Compound & Symmetry & System & Theory & Energy of formation [eV/atom] & measured \\
\hline
BaGeP₂ & I-42d, no. 122 & - & r2SCAN & -0.71 & - \\
CdSbO₂Br & P2₁/m, no. 11 & - & r2SCAN+rVV10 & -1.34 & - \\
WTa₂CN₂ & Pm, no. 6 & - & r2SCAN & -0.75 & - \\
PaB2 & P6/mmm & - & r2SCAN & -0.69 & - \\
Nb₆Sr₃Si₄O₂₆ & Pmn2₁, no. 31 & - & r2SCAN & -3.08 & - \\
Hg₃Te₂I₂ & C2, no. 5 & no spin & r2SCAN+rVV10 & -0.29 & - \\
ZrCuNaSe₃ & Cmcm, no. 63 & - & HSE06 & -1.23 & - \\
Bi₂AgLa & P4/nmm, no. 129 & - & r2SCAN & -0.68 & - \\
Hf₃SrRa₂O₉ & P6₃/mmc, no. 194 & - & r2SCAN & -3.52 & - \\
CaLi₂Si & Fm-3m, no. 225 & - & r2SCAN & -0.37 & - \\
BaCaI4 & P2/c & - & r2SCAN+rVV10 & -1.93 & - \\
ThPt & Cmcm & - & r2SCAN+rVV10 & -1.27 & - \\
Zr₄NCl₆ & P-3m1, no. 164 & - & r2SCAN+rVV10 & -2.04 & - \\
B2 HgLi & - & - & r2SCAN & -0.38 & formation enthalpy = -88 kJ/mol, or -0.456 eV/atom \\
ScZr & Pmmn & - & r2SCAN & 0.01 & - \\
AlI3 & Pnma & - & r2SCAN+rVV10 & -0.71 & AlI3 (P21/c): formation enthalpy = -302.9 kJ/mol (polycrystal, 298.15 K, solution calorimetry) \\
SnBeB₂O₅ & P2₁/c, no. 14 & - & r2SCAN & -2.39 & - \\
In₄MoS₂ & P3m1, no. 156 & - & r2SCAN+rVV10 & -0.39 & - \\
TaKS₂ & R-3m, no. 166 & - & r2SCAN & -1.18 & - \\
InAgP₂Se₆ & R3, no. 146 & - & r2SCAN+rVV10 & -0.31 & - \\
CaZn2AsP & P2/m & - & r2SCAN & -0.82 & - \\
Au₂ThSi₂ & I4/mmm, no. 139 & - & r2SCAN & -0.57 & - \\
Na₂Cs₃GeAs₃ & P-62m, no. 189 & - & r2SCAN+rVV10 & -0.54 & - \\
Zr₆Cs₁₂AsF₃₃ & P1, no. 1 & - & r2SCAN & -3.54 & - \\
TlLi₂CsBr₄ & P-4m2, no. 115 & - & r2SCAN & -1.60 & - \\
BiCaNaSe₃ & Cc, no. 9 & - & r2SCAN+rVV10 & -1.33 & - \\
ZnLa₂O₂I₄ & P-4m2, no. 115 & - & r2SCAN+D4 & -2.30 & - \\
NaI & Fm-3m & - & r2SCAN & -1.48 & formation enthalpy = -288 kJ/mol (298 K) \\
ScCdKTe₃ & Cmcm, no. 63 & - & PBEsol & -0.93 & - \\
Os₂BaAs₂ & I4/mmm, no. 139 & - & PBEsol & -0.36 & - \\
BiRbS₂ & C2/c, no. 15 & - & r2SCAN & -0.88 & - \\
PbBrCl3 & P21/m & - & r2SCAN+rVV10 & -0.88 & - \\